Calculated properties

Calculations on an interstitial titanium atom in monoclinic HfO2 [P2_1/c] (charge +3, spin 1/2, about C1 symmetry, nucleus: Hf with 7 O at 2.02 to 2.28 Å, 3.44 Å from the atom with the most spin) with PBEsol on HSE06 geometries (remark: hardly checked against measurements for such a metal; the isotropic part lacks core polarization) yield an isotropic hyperfine coupling constant of ¹⁷⁷Hf of 6.73 MHz and a dipolar ¹⁷⁷Hf hyperfine coupling constant T (A∥ = a_iso + 2T) of 0.37 MHz.